Compound	System	Theory	Remark	Result
rhombohedral lithium metatantalate	interstitial Ni ($\mathrm{Ni_{i}}$) diffusion, 2+ charge state, unpaired electrons: 2	r²SCAN	-	migration barrier in the (0 0 1) plane 1.92 eV; upper bound on the 3D migration barrier 2.09 eV
polar orthorhombic hafnium dioxide	diffusion of the $\mathrm{Ti_{Hf}}$-$\mathrm{Va_{Hf}}$ complex, 4- charge state	HSE	-	migration barrier along [0 0 1] 2.50 eV; energy of the highest-lying transition state in which the impurity atom moves 2.37 eV
indium(III) phosphide	diffusion of the $\mathrm{N_{P}}$-$\mathrm{Va_{P}}$ complex, 1+ charge state	HSE	-	ΔE$_m$ for 3D migration 2.64 eV; energy of the highest-lying transition state in which the impurity atom moves 2.64 eV
cuprite dicopper oxide	interstitial As ($\mathrm{As_{i}}$) diffusion, 1- charge state	r²SCAN	The lowest form's or the saddle's largest moves, in the smaller cell and then in HSE06, add up to over 0.8 Å, so HSE06's value is less sure	ΔE$_m$ for 3D migration 0.75 eV